Computed values

Mg<sub>3</sub>V<sub>2</sub>O<sub>5</sub> [C2/m], bands: r2scan
functional: constrained RPA (on r2SCAN's bands without spin)
partially screened Coulomb interaction U of the frontier d bands (cRPA): 5.2 eV
intra-atomic exchange parameter J<sub>cRPA</sub> for the frontier d states: 0.46 eV
U/W for the frontier d manifold in the constrained random-phase approximation: 1.91
ratio (cost of electron transfer between two ions)/(orbital broadening by hopping): 2.27